Calculated properties

Calculations on In2S2BrI (space group Pmm2) with PET-OMat-S+D3(BJ) (machine-learned potential) yield a formation energy of -0.80 eV/atom.